Simulation summary

## TiScSi₂ (space group Pbcm)
r²SCAN results
magnetic moment: 0.00 μB/atom

## SnRh₃ (space group P6₃/mmc)
PBE results
magnetic moment: 0.00 μB/atom

## GaTlSe₂ (space group I4̄m2)
r²SCAN results
magnetic moment: 0.00 μB/atom

## FeCdO₃ (space group Pnma)
r2SCAN+U results
magnetic moment: 0.80 μB/atom

## AuRb₂Sb (space group Cmcm)
HSEsol results
magnetic moment: 0.00 μB/atom

## Cs3TlF6 (space group I4/mmm)
r²SCAN results
magnetic moment: 0.00 μB/atom

## Ni₃Co₂YP₃ (space group Cmcm)
r²SCAN results
magnetic moment: 0.17 μB/atom

## AlMoO3 (space group R-3)
r2SCAN+U results
magnetic moment: 0.00 μB/atom

## CsLiSO4 (space group P63)
r²SCAN results
magnetic moment: 0.00 μB/atom

## CaBaRb₂Br₆ (space group Fm3̄m)
r2SCAN+rVV10 results
magnetic moment: 0.00 μB/atom

## BiHgK (space group Pnma)
LDA results
magnetic moment: 0.00 μB/atom

## Sn₂AlNa (space group C222₁)
PBE results
magnetic moment: 0.00 μB/atom